DFT results

Y5As3 (P-31m, #162)
functional: PBEsol
mean density of states in a window of roughly ±0.4 eV centred on EF: 0.719 states/eV per atom

MgRuPb2O6 (C2/m, #12), Pb-site Ga (GaPb), sublattice concentration 1/6
functional: r²SCAN+rVV10
mean density of states in a window of roughly ±0.4 eV centred on EF: 0.179 states/eV per atom
spin polarisation near the Fermi level: 31.42 %
total spin moment per cell: 6.999 Bohr magnetons
largest local magnetic moment (spin contribution): 1.563 Bohr magnetons

Cd2GePbAs4 (Fmm2)
functional: LDA
mean density of states in a window of roughly ±0.4 eV centred on EF: 0.257 states/eV per atom

Ca5InGa2 (I4/mcm, #140), Ga-site Zn (ZnGa), 12.5% Zn doping
functional: r²SCAN+D3(BJ)
mean density of states in a window of roughly ±0.4 eV centred on EF: 0.737 states/eV per atom